Computed values

Cl8PbTl2 (C2/m, #12) was studied in hybrid DFT (HSE06), where its computed bandgap equals 2.89 eV.
MgCuP (P63mc) was studied in DFT (r2SCAN), where its bulk modulus equals 96 GPa.
Within DFT (r2SCAN), FeNb2Pd (P4/mmm, #123) is found to have an average spin moment per Fe atom including induced moments of 1.47 Bohr magnetons.
Al4FeMg (Pmma, #51) was studied in DFT (r2SCAN), where its enthalpy of formation equals -0.10 eV/atom.
Within r2SCAN+rVV10, CrGeOS (Amm2, #38) is found to have a logarithmic volume derivative of the magnetic moment of 0.40 and a bulk modulus (K) of 43.8 GPa.
Ag2CrF8H2 (C2/m, #12) was studied in r2SCAN+U, where its electric field gradient Vzz at Ag equals -9.51 ×10²¹ V/m², its EFG asymmetry (Ag) equals 0.74, its electric field gradient Vzz at Cr equals 3.22 ×10²¹ V/m², its EFG asymmetry (Cr) equals 0.24, its Cr NQCC (absolute value) equals 11.7 MHz and its highest-frequency Cr NQR line equals 5.89 MHz.
Within DFT (r2SCAN), Y2MnRuSi2 (P-4m2) is found to have a N(EF) of 0.38 per eV per atom.
Within r2SCAN+U, CrF3 (P4/mbm) is found to have a volume per atom of 13.1 Å³ per atom.
Within r2SCAN+rVV10, C18H28FeN14O2Se2 (P-1, #2) is found to have a valence band DOS mass of 9.3 mₑ, a NV (300 K) of 7.1e+20 cm⁻³ and an E(VB) − E(VB−1) of 0.00 eV.
ordered IrSn0.75Ge0.25 (Pm, #6) was studied in DFT (r2SCAN), where its Ir 5d projected DOS at the Fermi level (states/eV per Ir atom) equals 0.40, its Sn 5s projected DOS at the Fermi level (states/eV per Sn atom) equals 0.052, its Sn 5p projected DOS at the Fermi level (states/eV per Sn atom) equals 0.21, its Ge 4s projected DOS at the Fermi level (states/eV per Ge atom) equals 0.050 and its Ge 4p projected DOS at the Fermi level (states/eV per Ge atom) equals 0.23.
Within DFT (r2SCAN), MgZrNiIr (F-43m) is found to have an enthalpy of formation of -0.58 eV/atom.
MgCd2Cl6 (C2/m) was studied in r2SCAN+rVV10, where its valence band DOS mass equals 7.1 mₑ, its NV (300 K) equals 4.7e+20 cm⁻³ and its E(VB) − E(VB−1) equals 0.00 eV.